We ran rev-vdW-DF2//r2SCAN+rVV10 on the removal of one surface atom as H2O(g) on initially bare a-InGaZnO₄ with 7.7 HBr adsorbed per nm² (1.16 nm² surface cell) (remark: not checked against measurements; a rebuilt layer, which a real surface needn't reach; an upper bound; one patch of a glass that a learned potential made) and found that its removal energy of the most easily removed site found, with surface species providing any ligands is 0.82 eV.